## TiMoSe2Te2 [P3m1], biaxial ε∥ = +1.6%, (0001) plane
r2SCAN+rVV10 results
strain energy per atom: 5.748 meV per atom
⟨σ∥⟩ (tension positive): 2.447 GPa

## HfPtNi4 [F-43m], shear strain of +1.12% between the [001] and [110] directions
PET-OMAD-S (machine-learned potential) results
strain energy per atom: 0.474 meV per atom
shear component of the stress tensor: 1.139 GPa

## AuIn [Pnma], +3.6% [100] uniaxial strain
r2SCAN+SOC results
remark: doubtful
strain energy per atom: 3.060 meV per atom

## Te [P3121], shear strain of +1.8% between the [11-20] and [1-100] directions
MS-B86bl results
strain energy per atom: 0.418 meV per atom
shear component of the stress tensor: 0.220 GPa